Calculated properties

Q: What does DFT (r2SCAN) give for the (100) surface plane of CsCuMoS4 (I-4)?
A: The ionization energy is 5.63 eV.

Q: What does G0W0 from r2SCAN give for AcWO4Cl (P21/c) (start: r²SCAN)?
A: The least direct gap by G0W0 from r2SCAN is 6.33 eV and the excess of the least direct gap over the band gap by G0W0 from r2SCAN is 0.03 eV.

Task: estimate the DFT (r2SCAN) result for Li7Ta11N16 (P2/m).
Answer: magnetic moment 0.00 μB per atom

Task: estimate the DFT (r2SCAN) result for BaRhPdInPb (P4/nmm).
Answer: formation energy -0.53 eV per atom

Q: What does DFT (r2SCAN) give for Ni11Ir24Sb (Pmmm)?
A: The bulk modulus is 312 GPa.

Q: What does DFT (LDA) give for Sc2Hf6N7 (Fm-3m)?
A: The formation energy is -2.09 eV per atom.

Q: What does DFT (r2SCAN) give for Ni8Al2Si (I4/mmm)?
A: The formation energy is -0.40 eV per atom.

Task: estimate the DFT (r2SCAN) result for La4Ti26N39 (P1).
Answer: density 4.54 g/cm³, energy above competing phases 83 meV/atom and cohesive energy 6.31 eV/atom

Task: estimate the r2SCAN+rVV10 result for chalcocyanite (CuSO4).
Answer: largest atomic moment 0.71 μB, magnetisation 0.00 T and lead of parallel spins over the best other order -12 meV per magnetic atom
In experiments on it, the ordered moment is 0.83 μB (for Cu, 4.2 K).

Q: What does DFT (r2SCAN) give for SrLaAlGeO6 (P4/nmm)?
A: The formation energy is -3.05 eV per atom.

Task: estimate the hybrid DFT (HSE06) result for ilmenite-type ZnGeO3 (R-3).
Answer: complexity factor of the electrons in HSE06 1, electron mass in HSE06, in the lightest direction 0.27 mₑ, electron mass in HSE06, in the heaviest direction 0.28 mₑ, assured complexity factor of the electrons in HSE06 1, assured density-of-states mass of the electrons in HSE06 0.27 mₑ and least vertical distance from the electrons' band to the next, near its edge, in HSE06, up to 5 eV 3.80 eV

Q: What does DFT (r2SCAN) give for Hf2Zr7TlC8Sb (R3m)?
A: The formation energy is -0.90 eV per atom.

Task: estimate the DFT (r2SCAN) result for Ni11Pt20Cu4Au4Zn3 (Cmmm) (remark: the magnetic order is undecided).
Answer: largest atomic moment 1.11 μB, magnetisation 0.32 T, size of the spin polarisation at Fermi level 45 % and lead of parallel spins over the best other order -1 meV per magnetic atom

Task: estimate the DFT (r2SCAN) result for the (331) surface plane of TaNbWOs (F-43m).
Answer: surface energy 3.35 J/m²

Q: What does DFT (r2SCAN) give for the (113) surface plane of Ir3PdSi2 (P-4m2)?
A: The surface energy is 2.12 J/m².

Q: What does DFT (r2SCAN) give for the (41-50) surface of CoZn3Ga (R-3m) (no spin)?
A: The surface energy is 1.38 J/m².

Q: What does r2SCAN+rVV10 give for LaInAs (P4/nmm)?
A: The bulk modulus is 62 GPa.

Task: estimate the DFT (r2SCAN) result for TbNi2Ge2 (I4/mmm).
Answer: shear modulus 55 GPa and Young's modulus 145 GPa

Q: What does DFT (r2SCAN) give for MoBe2 (Fd-3m)?
A: The magnetic moment is 0.00 μB per atom.

Task: estimate the hybrid DFT (HSE06) result for Mg3Hg2Be5F20 (I41/a).
Answer: calculated least direct gap 6.34 eV

Task: estimate the DFT (r2SCAN) result for Sc6Ni13Pt3Si7 (R3m).
Answer: density 7.91 g/cm³, energy above competing phases 26 meV/atom, cohesive energy 5.45 eV/atom and states at Fermi level 0.65 per eV per atom

Task: estimate the hybrid DFT (HSE06) result for K6Li4O5 (P2221).
Answer: formation energy -1.31 eV per atom

Q: What does DFT (r2SCAN) give for Pd6SnSi2 (P-6)?
A: The calculated band gap is 0.00 eV.

Q: What does r2SCAN+U give for NiTc2O8 (P-3c1)?
A: The density is 3.67 g/cm³ and the energy above competing phases is -107 meV/atom.